{"compound": "4H-carborundum", "space_group": "P6_3mc", "system": "vanadium substitutional on Si next to a Si antisite on the C site, in 4H, q=0, spin 1/2, on quasi-cubic (k) sites of both C and Si, approx. C1 point symmetry", "method": "r2SCAN on HSE06 geometries", "net spin on all the C atoms [electrons]": 0.03, "net spin on all the Si atoms [electrons]": 0.07, "net spin on all the V atoms [electrons]": 0.89}